Formula, System, Functional, Remark, Result
reaction cyclo[CCHCHCHCH]* → cyclo[CCCHCHCH]* + H* on Al-terminated Al3Ta(110), -, harmonic transition-state theory on RPBE//rev-vdW-DF2, -, "log10 of the forward rate constant in s⁻¹ (200 °C) -0.5; log10 of the forward rate constant in s⁻¹ (300 °C) 1.9; log10 of the forward rate constant in s⁻¹ (400 °C) 3.6; log10 of the backward rate constant in s⁻¹ (300 °C, per site at unit coverages) 8.5"
elementary step CH2CH2OH* + * → CH2CHOH* + H* on Pt(111), -, harmonic transition-state theory on r2SCAN+rVV10//rev-vdW-DF2, the same calculation in rev-vdW-DF2 missed its lab check on barriers, "log10 of the forward rate constant in s⁻¹ (200 °C) 9.6; log10 of the forward rate constant in s⁻¹ (300 °C) 10.3; log10 of the forward rate constant in s⁻¹ (400 °C) 10.8; log10 of the backward rate constant in s⁻¹ (300 °C, per site at unit coverages) 4.9"
OSiO(ads) → SiO(ads) + O(ads) on Si-terminated TaSi2(10-12), -, harmonic transition-state theory on RPBE//rev-vdW-DF2, -, log10 of the forward rate constant in s⁻¹ (200 °C) 7.9; log10 of the forward rate constant in s⁻¹ (300 °C) 8.8; log10 of the forward rate constant in s⁻¹ (400 °C) 9.4
the reaction MoCp2* + O* → Mo(cyclo[CCHCHCHCH])(Cp)* + OH* on Mo(321), -, harmonic transition-state theory on optB88-vdW//rev-vdW-DF2, "the same calculation in rev-vdW-DF2 missed its lab check on barriers; the barrier may be far too high, as the path may not begin at the reactant's lowest pose", "log10 of the forward rate constant in s⁻¹ (200 °C, per site at unit coverages) -4.3; log10 of the forward rate constant in s⁻¹ (300 °C, per site at unit coverages) -1.4; log10 of the forward rate constant in s⁻¹ (400 °C, per site at unit coverages) 0.7; log10 of the backward rate constant in s⁻¹ (300 °C, per site at unit coverages) -1.1"
the reaction CH3C(CH2)NCHC* → CH2C(CH2)NCHC* + H* on Si-terminated NiSi2(111), -, harmonic transition-state theory on optB88-vdW//rev-vdW-DF2, the same calculation in rev-vdW-DF2 missed its lab check on barriers, "log10 of the forward rate constant in s⁻¹ (200 °C) 6.0; log10 of the forward rate constant in s⁻¹ (300 °C) 7.1; log10 of the forward rate constant in s⁻¹ (400 °C) 7.9; log10 of the backward rate constant in s⁻¹ (300 °C, per site at unit coverages) 4.8"
the reaction Ni(CH2CHCH2)(Cp)* → Ni(CH2CHCH2)* + (Cp)* on Ni/Si-terminated NiSi(111), -, harmonic transition-state theory on optB88-vdW//rev-vdW-DF2, the same calculation in rev-vdW-DF2 missed its lab check on barriers; DFT didn't follow the whole path, "log10 of the forward rate constant in s⁻¹ (200 °C) 9.0; log10 of the forward rate constant in s⁻¹ (300 °C) 9.7; log10 of the forward rate constant in s⁻¹ (400 °C) 10.2; log10 of the backward rate constant in s⁻¹ (300 °C, per site at unit coverages) -8.7; log10 of the reaction probability per collision from the gas (300 °C) 0.0"
SiI3N(CH3)2(a) → N(CH3)2(a) + SiI3(a) at the Si-terminated Mo3Si(110) surface, -, harmonic transition-state theory on r2SCAN+rVV10//rev-vdW-DF2, the same calculation in rev-vdW-DF2 missed its lab check on barriers; an adsorbate has partly split, log10 of the forward rate constant in s⁻¹ (200 °C) 9.1; log10 of the forward rate constant in s⁻¹ (300 °C) 9.8; log10 of the forward rate constant in s⁻¹ (400 °C) 10.3
elementary step SiH2* + * → SiH* + H* on Cu(111), -, harmonic transition-state theory on optB88-vdW//rev-vdW-DF2, the same calculation in rev-vdW-DF2 missed its lab check on barriers, "log10 of the forward rate constant in s⁻¹ (200 °C) 10.6; log10 of the forward rate constant in s⁻¹ (300 °C) 11.1; log10 of the forward rate constant in s⁻¹ (400 °C) 11.4; log10 of the backward rate constant in s⁻¹ (300 °C, per site at unit coverages) 10.9"
conversion of adsorbed Co(CH2CHCH2)(CO)3 and adsorbed hydrogen into adsorbed Co(CO)3 and adsorbed CH3CHCH2 on Co/Si-terminated CoSi(100), -, harmonic transition-state theory on r2SCAN+rVV10//rev-vdW-DF2, "the same calculation in rev-vdW-DF2 missed its lab check on barriers; the energy of spin polarization is rev-vdW-DF2's; the saddle is only one stage's, and another may be higher; DFT didn't follow the whole path; the slab's lower magnetic state isn't used", "log10 of the forward rate constant in s⁻¹ (200 °C, per site at unit coverages) 3.7; log10 of the forward rate constant in s⁻¹ (300 °C, per site at unit coverages) 5.5; log10 of the forward rate constant in s⁻¹ (400 °C, per site at unit coverages) 6.8"
"Co–CH3C(O)CHC(CH2)O bond cleavage in adsorbed Co(CH3C(O)CHC(CH2)O) on Co(0001), with both fragments staying adsorbed", -, harmonic transition-state theory on r2SCAN+rVV10//rev-vdW-DF2, the same calculation in rev-vdW-DF2 missed its lab check on barriers, "log10 of the forward rate constant in s⁻¹ (200 °C) 8.3; log10 of the forward rate constant in s⁻¹ (300 °C) 9.0; log10 of the forward rate constant in s⁻¹ (400 °C) 9.5; log10 of the backward rate constant in s⁻¹ (300 °C, per site at unit coverages) 12.6"
the reaction Ti(CH3)Cl3* + SiH3* → Ti(CH3)Cl2* + SiH3Cl* on Si-terminated C54-TiSi2(111), -, harmonic transition-state theory on rev-vdW-DF2, this method missed its lab check on barriers, "log10 of the forward rate constant in s⁻¹ (200 °C, per site at unit coverages) 1.6; log10 of the forward rate constant in s⁻¹ (300 °C, per site at unit coverages) 3.6; log10 of the forward rate constant in s⁻¹ (400 °C, per site at unit coverages) 5.0"
"SiN(CH3)2_ad → N(CH3)2_ad + Si_ad on δ-Ni2Si (100) (Ni-terminated, axes b < a < c)", -, harmonic transition-state theory on RPBE//rev-vdW-DF2, -, log10 of the forward rate constant in s⁻¹ (200 °C) -0.1; log10 of the forward rate constant in s⁻¹ (300 °C) 2.0; log10 of the forward rate constant in s⁻¹ (400 °C) 3.6
"SiH* + * → H* + Si* on Si-terminated tetragonal MoSi2(112), with * a surface site", -, harmonic transition-state theory on optB88-vdW//rev-vdW-DF2, the same calculation in rev-vdW-DF2 missed its lab check on barriers; the surface itself rearranges; the saddle is mainly another motion than the bond's breaking, log10 of the forward rate constant in s⁻¹ (200 °C) 8.6; log10 of the forward rate constant in s⁻¹ (300 °C) 9.4; log10 of the forward rate constant in s⁻¹ (400 °C) 10.0
the reaction Al(Me-amd)(CH3)* → Al(CH3)* + Me-amd* on Al/Rh-terminated RhAl(110), "Me-amd: N,N'-dimethylacetamidinate", harmonic transition-state theory on rev-vdW-DF2, this method missed its lab check on barriers, "log10 of the forward rate constant in s⁻¹ (200 °C) 7.9; log10 of the forward rate constant in s⁻¹ (300 °C) 8.6; log10 of the forward rate constant in s⁻¹ (400 °C) 9.0; log10 of the backward rate constant in s⁻¹ (300 °C, per site at unit coverages) 9.6"
elementary step *HfHN → *HfN + *H over Hf/N-terminated HfN(100), -, harmonic transition-state theory on RPBE//rev-vdW-DF2, the program warned about an electronic state, "log10 of the forward rate constant in s⁻¹ (200 °C) 4.8; log10 of the forward rate constant in s⁻¹ (300 °C) 6.2; log10 of the forward rate constant in s⁻¹ (400 °C) 7.3; log10 of the backward rate constant in s⁻¹ (300 °C, per site at unit coverages) 9.4"
dissociation step *Ni(CO)4 → *Ni(CO)3 + *CO on the (110) facet of NiAl terminated by both Al and Ni, -, harmonic transition-state theory on RPBE//rev-vdW-DF2, "the reactant is unbound in this method, so this means little", log10 of the forward rate constant in s⁻¹ (200 °C) 9.5; log10 of the forward rate constant in s⁻¹ (300 °C) 10.0; log10 of the forward rate constant in s⁻¹ (400 °C) 10.4
CHC* → CH* + C* on Ru(10-11), -, harmonic transition-state theory on optB88-vdW//rev-vdW-DF2, the same calculation in rev-vdW-DF2 missed its lab check on barriers, "log10 of the forward rate constant in s⁻¹ (200 °C) 7.0; log10 of the forward rate constant in s⁻¹ (300 °C) 8.0; log10 of the forward rate constant in s⁻¹ (400 °C) 8.8; log10 of the backward rate constant in s⁻¹ (300 °C, per site at unit coverages) -0.6"
reaction Cu(acac)2* → Cu(acac)* + acac* on Al-terminated θ-CuAl2(001) precovered with 5.5 CH3 per nm², "1.83 nm² cell, acac: acetylacetonate", harmonic transition-state theory on RPBE//rev-vdW-DF2, "a bond is so stretched that an adsorbate may be little more than its pieces; the layer rearranges into a higher form than its reference, and a lower one may exist; the saddle has no imaginary mode on a rigid slab; the surface itself rearranges; may be too fast, as any rise to the separated fragments isn't counted; the reactant is unbound in this method, so this means little", log10 of the forward rate constant in s⁻¹ (200 °C) 7.8; log10 of the forward rate constant in s⁻¹ (300 °C) 8.7; log10 of the forward rate constant in s⁻¹ (400 °C) 9.3
the reaction Al(CH3CH(CH3)O)Cl* → Al(CH3CH(CH3)O)* + Cl* on Al-terminated Al3Ti(110), -, harmonic transition-state theory on optB88-vdW//rev-vdW-DF2, the same calculation in rev-vdW-DF2 missed its lab check on barriers, "log10 of the forward rate constant in s⁻¹ (200 °C) 3.2; log10 of the forward rate constant in s⁻¹ (300 °C) 4.8; log10 of the forward rate constant in s⁻¹ (400 °C) 6.0; log10 of the backward rate constant in s⁻¹ (300 °C, per site at unit coverages) 12.0"
decomposition of surface-bound SiH3SiHSiH3 to SiH3SiH* and SiH3* on Ru/Si-terminated CsCl-type RuSi (110), -, harmonic transition-state theory on RPBE//rev-vdW-DF2, "a bond is so stretched that an adsorbate may be little more than its pieces; the surface itself rearranges; only an estimate, as no saddle converged", "log10 of the forward rate constant in s⁻¹ (200 °C) 4.2; log10 of the forward rate constant in s⁻¹ (300 °C) 5.7; log10 of the forward rate constant in s⁻¹ (400 °C) 6.7; log10 of the backward rate constant in s⁻¹ (300 °C, per site at unit coverages) 5.0"
RuF5(ads) → RuF4(ads) + F(ads) on Al-terminated RuAl(100), -, harmonic transition-state theory on rev-vdW-DF2, this method missed its lab check on barriers; it probably has a faster way to split, "log10 of the forward rate constant in s⁻¹ (200 °C) 6.9; log10 of the forward rate constant in s⁻¹ (300 °C) 8.1; log10 of the forward rate constant in s⁻¹ (400 °C) 8.9; log10 of the backward rate constant in s⁻¹ (300 °C, per site at unit coverages) -8.5; log10 of the reaction probability per collision from the gas (300 °C) 0.0"
the reaction CH2NH2* → CH2* + NH2* on Rh(111), -, harmonic transition-state theory on r2SCAN+rVV10//rev-vdW-DF2, the same calculation in rev-vdW-DF2 missed its lab check on barriers; the slab's lower magnetic state isn't used, "log10 of the forward rate constant in s⁻¹ (200 °C) -1.2; log10 of the forward rate constant in s⁻¹ (300 °C) 1.4; log10 of the forward rate constant in s⁻¹ (400 °C) 3.2; log10 of the backward rate constant in s⁻¹ (300 °C, per site at unit coverages) -0.6"
the reaction W(N(CH3)2)* + H* → W* + HN(CH3)2* on Si-terminated tetragonal WSi2(112), -, harmonic transition-state theory on rev-vdW-DF2, "this method missed its lab check on barriers; only an estimate, as no saddle converged", "log10 of the forward rate constant in s⁻¹ (200 °C, per site at unit coverages) -8.1; log10 of the forward rate constant in s⁻¹ (300 °C, per site at unit coverages) -4.5; log10 of the forward rate constant in s⁻¹ (400 °C, per site at unit coverages) -2.0; log10 of the backward rate constant in s⁻¹ (300 °C, per site at unit coverages) 7.2"
elementary step SiHCl2* + * → SiCl2* + H* on Ir(111), -, harmonic transition-state theory on rev-vdW-DF2, this method missed its lab check on barriers; the saddle is mainly another motion than the bond's breaking, "log10 of the forward rate constant in s⁻¹ (200 °C) 11.4; log10 of the forward rate constant in s⁻¹ (300 °C) 11.5; log10 of the forward rate constant in s⁻¹ (400 °C) 11.6; log10 of the backward rate constant in s⁻¹ (300 °C, per site at unit coverages) 3.3"